Relaxed structures from a DFT study of the etch step CH3Cl(g) → CH3 (on 1 Ge) + Cl (on 1 Ge) (CH3Cl breaking its C-Cl bond) on bare Ge(111), with adatoms and rest atoms (2×2)

They can include metastable forms, forms that only their symmetry keeps from distorting, and reference structures, such as a clean host or a free molecule. Many lattices were held, and may come from another functional. Learned potentials proposed many of the starting structures, and made any amorphous part.

A slab (1 C, 1 Cl, 75 Ge and 15 H atoms), relaxed in r2SCAN+rVV10 with the first 36 atoms held:
92
Lattice="13.8561 0 0 -6.928 11.9997 0 0 0 27.5" pbc="T T F"
H 0.021 0.011 6.003
H 6.934 0.01 6
H 3.463 1.998 6.003
H 10.391 2.024 6.003
H 0.006 4.01 6
H 6.949 4.011 6.003
H 3.463 6.024 6.003
H 10.391 5.998 6.003
H 0.022 8.011 6.003
H 6.934 8.01 6
H -3.465 10.024 6.003
H 3.463 9.998 6.003
Ge 0 0 7.544
Ge 6.928 0 7.544
Ge 3.464 2 7.544
Ge 10.392 2 7.544
Ge 0 4 7.544
Ge 6.928 4 7.544
Ge -3.464 6 7.544
Ge 3.464 6 7.544
Ge 0 8 7.544
Ge 6.928 8 7.544
Ge -3.464 10 7.544
Ge 3.464 10 7.544
Ge 4.619 0 8.36
Ge 11.547 0 8.36
Ge 1.155 2 8.36
Ge 8.083 2 8.36
Ge -2.309 4 8.36
Ge 4.619 4 8.36
Ge 1.155 6 8.36
Ge 8.083 6 8.36
Ge -2.309 8 8.36
Ge 4.619 8 8.36
Ge -5.773 10 8.36
Ge 1.155 10 8.36
Ge 4.701 0.003 10.798
Ge 11.55 0.002 10.844
Ge 8.043 1.929 10.803
Ge 1.122 2.067 10.798
Ge -2.226 4 10.802
Ge 4.623 4.002 10.845
Ge 1.116 5.927 10.802
Ge 8.044 6.07 10.803
Ge -2.311 8.009 10.843
Ge 4.701 8.002 10.804
Ge 8.044 9.932 10.798
Ge 1.117 10.069 10.803
Ge 9.239 3.997 11.244
Ge 2.309 7.996 11.247
Ge -4.614 11.993 11.251
Ge 9.258 0 11.745
Ge 5.765 2.015 11.745
Ge 12.7 1.985 11.74
Ge 2.329 3.996 11.742
Ge -1.165 6.019 11.729
Ge 5.766 5.986 11.746
Ge -4.603 8.002 11.744
Ge -1.162 9.989 11.745
Ge 5.767 10.016 11.744
Ge 2.316 0.032 13.628
Ge 9.248 4.023 13.634
Ge 2.325 8.027 13.637
Ge -1.065 2.154 14.247
Ge 2.145 4.009 14.25
Ge -1.069 5.883 14.231
Ge 9.076 0.014 14.255
Ge 5.859 1.868 14.251
Ge 5.861 6.154 14.256
Ge 9.074 8.011 14.253
Ge 5.871 9.875 14.25
Ge -1.064 10.153 14.255
Ge 0.12 0.015 14.804
Ge 3.413 1.918 14.814
Ge 10.348 2.101 14.786
Ge 7.037 4.008 14.784
Ge 10.347 5.926 14.797
Ge 3.415 6.098 14.787
Ge 0.113 8.013 14.791
Ge 3.427 9.929 14.794
Ge -3.513 10.102 14.771
Ge 6.931 0.013 15.51
Ge -0.01 4.028 15.478
Ge 6.93 8.014 15.51
Ge 9.243 4.006 16.231
Ge 2.316 8.006 16.232
Ge -4.607 11.991 16.238
H 0.149 1.895 18.022
H 1.688 2.799 17.992
C 0.993 2.24 18.614
Cl 1.85 0.804 19.257
H 0.658 2.838 19.458

A slab (1 C, 1 Cl, 75 Ge and 15 H atoms), relaxed in r2SCAN+rVV10 with the first 36 atoms held:
92
Lattice="13.8561 0 0 -6.928 11.9997 0 0 0 27.5" pbc="T T F"
H 0.021 0.011 6.003
H 6.934 0.01 6
H 3.463 1.998 6.003
H 10.391 2.024 6.003
H 0.006 4.01 6
H 6.949 4.011 6.003
H 3.463 6.024 6.003
H 10.391 5.998 6.003
H 0.022 8.011 6.003
H 6.934 8.01 6
H -3.465 10.024 6.003
H 3.463 9.998 6.003
Ge 0 0 7.544
Ge 6.928 0 7.544
Ge 3.464 2 7.544
Ge 10.392 2 7.544
Ge 0 4 7.544
Ge 6.928 4 7.544
Ge -3.464 6 7.544
Ge 3.464 6 7.544
Ge 0 8 7.544
Ge 6.928 8 7.544
Ge -3.464 10 7.544
Ge 3.464 10 7.544
Ge 4.619 0 8.36
Ge 11.547 0 8.36
Ge 1.155 2 8.36
Ge 8.083 2 8.36
Ge -2.309 4 8.36
Ge 4.619 4 8.36
Ge 1.155 6 8.36
Ge 8.083 6 8.36
Ge -2.309 8 8.36
Ge 4.619 8 8.36
Ge -5.773 10 8.36
Ge 1.155 10 8.36
Ge 4.692 0.005 10.789
Ge 8.037 1.932 10.808
Ge 1.132 2.05 10.783
Ge -2.233 3.998 10.804
Ge 4.636 4.003 10.841
Ge 1.123 5.934 10.804
Ge 8.049 6.079 10.809
Ge -2.318 8.023 10.842
Ge 4.705 8.01 10.809
Ge 8.049 9.943 10.789
Ge 1.111 10.071 10.808
Ge 4.615 11.989 10.839
Ge 9.233 4 11.257
Ge 2.314 8.004 11.257
Ge -4.61 11.993 11.264
Ge 9.254 0.003 11.748
Ge 12.702 1.971 11.705
Ge 2.339 3.989 11.708
Ge -1.17 6.03 11.702
Ge 5.767 5.992 11.749
Ge 5.759 2.01 11.756
Ge -4.606 8.015 11.758
Ge -1.169 9.999 11.757
Ge 5.778 10.021 11.756
Ge 2.312 0.027 13.594
Ge 9.228 4.038 13.652
Ge 2.319 8.047 13.651
Ge -1.123 2 14.199
Ge 2.304 3.986 14.202
Ge -1.139 5.995 14.195
Ge 9.058 0.01 14.261
Ge 5.839 1.861 14.273
Ge 5.872 6.166 14.263
Ge 9.074 8.064 14.277
Ge 5.881 9.888 14.274
Ge -1.112 10.175 14.276
Ge 10.314 2.103 14.805
Ge 7.017 4.006 14.799
Ge 10.302 5.948 14.831
Ge 3.428 6.127 14.807
Ge 0.113 8.057 14.82
Ge 3.433 9.942 14.808
Ge 3.394 1.828 14.88
Ge -3.561 10.182 14.853
Ge -6.722 11.982 14.878
Ge 0.003 4.002 14.996
Ge 6.922 0.011 15.526
Ge 6.928 8.019 15.528
Ge 9.227 4.005 16.256
Ge 2.321 8.02 16.257
Ge 2.32 0.008 16.439
C 0.007 3.968 16.972
H -0.573 3.113 17.322
H 1.033 3.87 17.332
H -0.428 4.887 17.368
Cl 2.283 0.08 18.64

A slab (1 C, 1 Cl, 75 Ge and 15 H atoms), relaxed in r2SCAN+rVV10 with the first 36 atoms held:
92
Lattice="13.8561 0 0 -6.928 11.9997 0 0 0 27.5" pbc="T T F"
H 0.021 0.011 6.003
H 6.934 0.01 6
H 3.463 1.998 6.003
H 10.391 2.024 6.003
H 0.006 4.01 6
H 6.949 4.011 6.003
H 3.463 6.024 6.003
H 10.391 5.998 6.003
H 0.022 8.011 6.003
H 6.934 8.01 6
H -3.465 10.024 6.003
H 3.463 9.998 6.003
Ge 0 0 7.544
Ge 6.928 0 7.544
Ge 3.464 2 7.544
Ge 10.392 2 7.544
Ge 0 4 7.544
Ge 6.928 4 7.544
Ge -3.464 6 7.544
Ge 3.464 6 7.544
Ge 0 8 7.544
Ge 6.928 8 7.544
Ge -3.464 10 7.544
Ge 3.464 10 7.544
Ge 4.619 0 8.36
Ge 11.547 0 8.36
Ge 1.155 2 8.36
Ge 8.083 2 8.36
Ge -2.309 4 8.36
Ge 4.619 4 8.36
Ge 1.155 6 8.36
Ge 8.083 6 8.36
Ge -2.309 8 8.36
Ge 4.619 8 8.36
Ge -5.773 10 8.36
Ge 1.155 10 8.36
Ge 4.7 0.002 10.801
Ge 11.55 0.003 10.845
Ge 8.042 1.929 10.801
Ge 1.117 2.072 10.8
Ge -2.228 4.001 10.801
Ge 4.62 4.004 10.844
Ge 1.114 5.929 10.801
Ge 8.044 6.072 10.802
Ge -2.309 8.003 10.843
Ge 4.701 8.001 10.801
Ge 8.042 9.929 10.801
Ge 1.117 10.071 10.802
Ge 9.237 3.998 11.241
Ge 2.31 7.997 11.243
Ge -4.619 11.998 11.242
Ge 9.256 0 11.744
Ge 5.764 2.016 11.741
Ge 12.696 1.987 11.742
Ge 2.327 4 11.744
Ge -1.164 6.016 11.74
Ge 5.766 5.987 11.743
Ge -4.601 8 11.745
Ge -1.162 9.986 11.74
Ge 5.765 10.015 11.741
Ge 2.319 0.014 13.63
Ge 9.242 4.014 13.63
Ge 2.315 8.019 13.631
Ge 9.072 0.01 14.25
Ge 5.858 1.866 14.247
Ge -1.069 2.149 14.247
Ge -1.067 5.861 14.245
Ge 5.861 9.866 14.245
Ge -1.072 10.146 14.246
Ge 2.138 4.008 14.251
Ge 5.858 6.154 14.251
Ge 9.069 8.01 14.252
Ge 0.104 0.006 14.778
Ge 3.414 1.921 14.79
Ge 10.347 2.092 14.783
Ge 7.032 4.008 14.785
Ge 10.344 5.921 14.785
Ge 3.412 6.094 14.781
Ge 0.105 8.004 14.783
Ge 3.421 9.926 14.79
Ge -3.515 10.095 14.787
Ge 6.921 0.004 15.501
Ge -0.005 4.004 15.504
Ge 6.925 8.011 15.513
Ge 2.304 0.004 16.221
Ge 9.243 4.004 16.224
Ge 2.313 8.004 16.224
Cl 11.662 0.009 17.526
H 9.503 0.925 17.831
H 2.55 11.139 17.769
C 9.993 0.012 18.167
H 3.119 11.974 19.252

A slab (1 C, 1 Cl, 75 Ge and 15 H atoms), relaxed in r2SCAN+rVV10 with the first 36 atoms held:
92
Lattice="13.8561 0 0 -6.928 11.9997 0 0 0 27.5" pbc="T T F"
H 0.021 0.011 6.003
H 6.934 0.01 6
H 3.463 1.998 6.003
H 10.391 2.024 6.003
H 0.006 4.01 6
H 6.949 4.011 6.003
H 3.463 6.024 6.003
H 10.391 5.998 6.003
H 0.022 8.011 6.003
H 6.934 8.01 6
H -3.465 10.024 6.003
H 3.463 9.998 6.003
Ge 0 0 7.544
Ge 6.928 0 7.544
Ge 3.464 2 7.544
Ge 10.392 2 7.544
Ge 0 4 7.544
Ge 6.928 4 7.544
Ge -3.464 6 7.544
Ge 3.464 6 7.544
Ge 0 8 7.544
Ge 6.928 8 7.544
Ge -3.464 10 7.544
Ge 3.464 10 7.544
Ge 4.619 0 8.36
Ge 11.547 0 8.36
Ge 1.155 2 8.36
Ge 8.083 2 8.36
Ge -2.309 4 8.36
Ge 4.619 4 8.36
Ge 1.155 6 8.36
Ge 8.083 6 8.36
Ge -2.309 8 8.36
Ge 4.619 8 8.36
Ge -5.773 10 8.36
Ge 1.155 10 8.36
Ge 4.699 0.005 10.798
Ge 11.549 0.006 10.844
Ge 8.04 1.929 10.801
Ge 1.12 2.07 10.799
Ge -2.227 4.001 10.8
Ge 4.621 4.006 10.845
Ge 1.117 5.929 10.801
Ge 8.047 6.072 10.801
Ge -2.31 8.009 10.842
Ge 4.703 8.004 10.801
Ge 8.041 9.931 10.799
Ge 1.12 10.071 10.801
Ge 9.237 3.998 11.239
Ge 2.312 7.999 11.24
Ge -4.617 11.997 11.247
Ge 9.256 0.002 11.743
Ge 5.762 2.018 11.743
Ge 12.699 1.987 11.741
Ge 2.328 3.999 11.745
Ge -1.166 6.021 11.728
Ge 5.767 5.989 11.742
Ge -4.602 8.003 11.744
Ge -1.161 9.991 11.738
Ge 5.764 10.02 11.742
Ge 2.311 0.017 13.626
Ge 9.242 4.013 13.628
Ge 2.317 8.013 13.628
Ge 9.065 0.012 14.247
Ge -1.069 2.152 14.248
Ge -1.075 5.88 14.227
Ge 5.857 6.157 14.249
Ge -1.069 10.158 14.245
Ge 5.852 1.865 14.251
Ge 2.137 4.007 14.253
Ge 9.066 8.009 14.251
Ge 5.861 9.871 14.25
Ge 0.113 0.01 14.795
Ge 3.406 1.913 14.803
Ge 10.343 2.093 14.781
Ge 7.029 4.008 14.776
Ge 10.341 5.923 14.783
Ge 3.412 6.092 14.784
Ge 0.105 8.013 14.775
Ge 3.415 9.924 14.783
Ge -3.515 10.094 14.773
Ge 6.922 0.01 15.51
Ge -0.02 4.029 15.479
Ge 6.924 8.013 15.513
Ge 9.239 4.004 16.221
Ge 2.306 8.004 16.221
Ge -4.609 11.987 16.234
H 1.717 2.805 17.888
H 0.152 1.95 17.969
C 1.006 2.305 18.542
Cl 1.819 0.884 19.271
H 0.687 2.965 19.345

A slab (1 C, 1 Cl, 75 Ge and 15 H atoms), relaxed in r2SCAN+rVV10 with the first 36 atoms held:
92
Lattice="13.8561 0 0 -6.928 11.9997 0 0 0 27.5" pbc="T T F"
H 0.021 0.011 6.003
H 6.934 0.01 6
H 3.463 1.998 6.003
H 10.391 2.024 6.003
H 0.006 4.01 6
H 6.949 4.011 6.003
H 3.463 6.024 6.003
H 10.391 5.998 6.003
H 0.022 8.011 6.003
H 6.934 8.01 6
H -3.465 10.024 6.003
H 3.463 9.998 6.003
Ge 0 0 7.544
Ge 6.928 0 7.544
Ge 3.464 2 7.544
Ge 10.392 2 7.544
Ge 0 4 7.544
Ge 6.928 4 7.544
Ge -3.464 6 7.544
Ge 3.464 6 7.544
Ge 0 8 7.544
Ge 6.928 8 7.544
Ge -3.464 10 7.544
Ge 3.464 10 7.544
Ge 4.619 0 8.36
Ge 11.547 0 8.36
Ge 1.155 2 8.36
Ge 8.083 2 8.36
Ge -2.309 4 8.36
Ge 4.619 4 8.36
Ge 1.155 6 8.36
Ge 8.083 6 8.36
Ge -2.309 8 8.36
Ge 4.619 8 8.36
Ge -5.773 10 8.36
Ge 1.155 10 8.36
Ge 4.702 0 10.803
Ge 11.547 -0.001 10.841
Ge 8.044 1.929 10.802
Ge 1.117 2.071 10.8
Ge -2.227 4.004 10.801
Ge 4.623 4.001 10.842
Ge 1.116 5.933 10.801
Ge 8.045 6.071 10.802
Ge -2.307 8.003 10.844
Ge 4.701 8.002 10.801
Ge 8.044 9.929 10.802
Ge 1.116 10.07 10.801
Ge 9.238 3.998 11.245
Ge 2.312 8.001 11.247
Ge -4.619 11.999 11.245
Ge 5.766 2.015 11.744
Ge 12.692 1.983 11.729
Ge 2.329 4.001 11.734
Ge -1.161 6.017 11.744
Ge 5.767 5.986 11.741
Ge -4.599 8 11.746
Ge -1.161 9.984 11.748
Ge 5.765 10.015 11.742
Ge 2.328 11.998 11.745
Ge 2.324 0.016 13.635
Ge 9.244 4.018 13.635
Ge 2.313 8.025 13.63
Ge -1.068 2.144 14.23
Ge 2.143 4.008 14.235
Ge 5.858 6.15 14.246
Ge 5.864 9.862 14.248
Ge 9.077 0.006 14.253
Ge 5.867 1.866 14.252
Ge -1.062 5.861 14.252
Ge 9.074 8.012 14.254
Ge -1.063 10.145 14.258
Ge 0.106 0.004 14.781
Ge 3.421 1.927 14.793
Ge 10.347 2.093 14.778
Ge 7.037 4.009 14.791
Ge 10.351 5.925 14.793
Ge 3.41 6.099 14.77
Ge 0.113 7.998 14.802
Ge 3.422 9.919 14.798
Ge -3.509 10.096 14.791
Ge 6.933 0.006 15.512
Ge -0.002 3.992 15.489
Ge 6.928 8.004 15.508
Ge 2.305 0.005 16.223
Ge 9.252 4.004 16.232
Ge 2.312 7.972 16.241
H 3.415 4.85 17.545
H 2.026 3.781 17.904
C 2.701 4.533 18.306
Cl 1.724 5.95 18.776
H 3.216 4.166 19.192
